DFT results

## Sc2InHf2N5 (C2/m), neutral N vacancy (next to 3 Hf and 3 In), 30-atom cell, from the pure elements
MACE-MPA-0 (machine-learned potential) results
formation energy: 1.40 eV

## vanadium monoboride (Pnma), neutral vanadium vacancy (Vac_V), supercell of 32 atoms, under vanadium-rich conditions
r²SCAN results
formation energy: 5.03 eV

## Fe4AlSi3 (P4/mmm), neutral Fe vacancy (V_Fe), 32-atom cell, chemical potentials of the pure elements
MACE-MPA-0 (machine-learned potential) results
formation energy: 1.17 eV

## Sr2AgGeSi2 (Fmmm), neutral Ge-on-Si antisite, 24-atom cell, from the pure elements
MACE-MPA-0 (machine-learned potential) results
formation energy: -0.12 eV

## InGa3Al4As8 (Pm), neutral As vacancy (V_As) (site 7 of 8), 64-atom cell, chemical potentials of the pure elements
r2SCAN+D4 results
remark: doubtful: it includes the strain energy of another functional's geometry
formation energy: 3.62 eV

## BiSF (P63mc), neutral F vacancy (V_F), 24-atom cell, chemical potentials of the pure elements
SCAN+rVV10 results
remark: doubtful: it includes the strain energy of another functional's geometry
formation energy: 4.29 eV

## Ni3Ag3Sn2 (Pmm2), neutral Ni-on-Sn antisite (site 2 of 2), 32-atom cell, from the pure elements
HSE results
remark: doubtful: it includes the strain energy of another functional's geometry
formation energy: 1.54 eV

## Sc4BiAs2 (P21/m), neutral Bi vacancy (V_Bi), 28-atom cell, chemical potentials of the pure elements
r²SCAN results
formation energy: 3.32 eV

## LaPdTl (P31m), neutral N interstitial (N_i), 27-atom cell, chemical potentials of the pure elements
HSE results
remark: doubtful: it includes the strain energy of another functional's geometry
formation energy: -0.18 eV

## Tl2SiSe3 (P-1), neutral Se vacancy (V_Se) (site 1 of 3), 36-atom cell, chemical potentials of the pure elements
GGA-PBEsol results
formation energy: 1.81 eV

## RuCu3Al6 (P3m1), neutral Cu vacancy (V_Cu) (site 3 of 3), 40-atom cell, chemical potentials of the pure elements
GGA-PBEsol results
formation energy: 1.50 eV

## Ga2SSe2 (Cc), neutral S vacancy, 30-atom cell, from the pure elements
optB88-vdW results
remark: doubtful: it includes the strain energy of another functional's geometry
formation energy: 1.66 eV

## Fe5Co6Ga (Immm), neutral Fe-on-Co antisite (Fe_Co) (next to 6 Co, 6 Fe and 2 Ga), 24-atom cell, chemical potentials of the pure elements
r2SCAN+rVV10 results
remark: doubtful: it includes the strain energy of another functional's geometry
formation energy: 0.48 eV

## Zr2Ti5NiSi8 (Pm), neutral Zr vacancy (V_Zr) (5-fold site), 32-atom cell, chemical potentials of the pure elements
r2SCAN+rVV10 results
remark: doubtful: it includes the strain energy of another functional's geometry
formation energy: 3.68 eV

## MgCd2HgTe4 (Pm), neutral Mg self-interstitial (Mg_i), 32-atom cell, chemical potentials of the pure elements
vdW-DF2 results
remark: doubtful: it includes the strain energy of another functional's geometry
formation energy: 0.16 eV

## La8Rh3Co (R-3m), neutral Co-on-Rh antisite, 24-atom cell, from the pure elements
r²SCAN results
formation energy: 1.89 eV